DFT results

rhombohedral RhTb7Br12 in R-3; r²SCAN+rVV10; mean Bader basin volume (Tb): 18.0 Å³; mean Bader basin volume (Rh): 34.5 Å³; mean Bader basin volume (Br): 37.7 Å³